Simulation summary

PBEsol on r2SCAN geometries gives Co diffusing by the vacancy mechanism in TaC in Fm-3m (occupying the C lattice site, associated with a missing C atom) (remark: the same calculation in r2SCAN missed its lab check) an activation energy of diffusion at a fixed vacancy concentration of 2.52 eV.
optB88-vdW//rev-vdW-DF2 predicts that SiF<sub>2</sub>I* -> SiFI* + F* on RhSi(011) with the MnP structure, Si-terminated, in the b < a < c setting (remark: the same calculation in rev-vdW-DF2 missed its lab check) has an activation barrier from the adsorbed reactant of 0.27 eV.
HSE06 on r2SCAN geometries predicts that a Zn atom (bonded to 4 O; 3.30 Å from the defect) at interstitial H (charge -1; as H on metal; nearest metals Ga at 1.6 Å, Zn at 2.1 Å, Zn at 3.0 Å, In at 3.2 Å and Zn at 3.3 Å) in In-Ga-Zn oxide (amorphous, 1:1:2 metal atomic ratio) (remark: such values missed their lab check; a learned potential made the glass; usually not the lowest form at this charge; includes a lasting rearrangement of the glass) has a quadrupole coupling C_Q of ⁶⁷Zn of 13.1 MHz.
ωB97M-V//ωB97X-D3(BJ) predicts that the gas-phase reaction Hf(N(CH3)2)3Cp + SiH(NH2)3 → HfH(N(CH3)2)2Cp + Si(NH2)3(N(CH3)2) (second reactant: a molecular model of a hydride on nitride; surface modeled: silicon nitride) (remark: not checked against measurements) has a reaction enthalpy at 298 K of 13.0 kJ/mol, a Gibbs energy of reaction at 100 °C and 1 bar of 15.6 kJ/mol, a Gibbs energy of reaction at 200 °C and 1 bar of 16.0 kJ/mol, a Gibbs energy of reaction at 300 °C and 1 bar of 16.3 kJ/mol and a Gibbs energy of reaction at 400 °C and 1 bar of 16.5 kJ/mol.